Simulation summary

crystal & space group & case & functional & result \\
\hline
thorium zirconium titanium oxide (ThZrTiO$_{6}$) & Cm, monoclinic & - & r²SCAN & volume 13.8 Å³/atom \\
CuInSn intermetallic & P4$_{2}$/mmc, tetragonal & (101) slab, slab thickness = 7.3 Å & GGA-PBEsol & density of states within about 0.2 eV of the Fermi level 0.385 states/eV per atom \\